DFT results

Calculations on TiNbAu (space group P4/nmm) (+2.4% uniaxial strain along [100]) with MS1 yield a N(E) within ~0.2 eV of E_F of 0.853 states/eV per atom, an E(ε) − E(0) of 3.579 meV atom⁻¹ and a tension-positive uniaxial stress of 3.085 GPa.